Q: What does r2SCAN on r2SCAN+rVV10 geometries give for a surface Si atom (bonded to 3 Si, and to C of the adsorbate; 0.6 Å below the adsorbate-free surface's top heavy atom; one of 2 alike) beside intact adsorbed CH2 on Si(100)-(2×1), with one H on each dimer atom (coverage 0.85 per nm²) (remark: at best metastable, as a reacted form is lower; a bond of the surface opens)?
A: The Bader charge of Si (ground state) is 0.74 e and the Bader charge of Si (with the core hole, counting its charge) is -0.71 e.

Q: What does DFT (r2SCAN) give for Mg on Si's site next to a vacancy of O in alpha-quartz SiO2 [P3221] (charge -2, atom: Si with 3 O at 1.68 to 1.70 Å, 1.4 Å from the defect) (remark: the vacancy's electrons may be shared out unevenly)?
A: The Bader charge of Si (ground state) is 1.74 e and the change in the Bader charge of Si (from the perfect crystal) is -1.49 e.